r2SCAN+rVV10 gives BaBr<sub>8</sub>Cs<sub>6</sub> [R-3, rhombohedral] an n-type DOS effective mass of 0.41 m₀, a conduction-band effective DOS at room temperature of 6.5e+18 per cm³, an E<sub>CB2</sub> − E<sub>CB1</sub> of 0.72 eV, a hole eff. mass of 11 m₀, a hole DOS effective mass of 13 m₀ and a 300 K effective density of valence-band states N<sub>V</sub> of 1.2e+21 per cm³.
r²SCAN gives CrFe<sub>2</sub>Pt [P4/mmm, tetragonal] an ε′(633 nm) of 4.3 and an ε″(633 nm) of 49.
r²SCAN gives NiIr3 [Cmmm] a 450 nm reflectance of 70 %, a 550 nm reflectance of 74 %, a 633 nm reflectance of 75 % and a 650 nm reflectance of 76 %.
r²SCAN gives Al<sub>3</sub>Au<sub>7</sub> [P6<sub>3</sub>mc, hexagonal] a cell volume per atom of 17.7 Å^3/atom.